- Nb3V [Fm-3m]: DFT-r2SCAN density of electronic states at ε_F 0.90 per eV per atom
- Eu2Pt3CuSi4 [P-4m2, no. 115]: DFT-r2SCAN Pt–Si nearest-neighbor distance 2.44 Å, Cu–Si nearest-neighbor distance 2.46 Å, Eu–Si nearest-neighbor distance 3.22 Å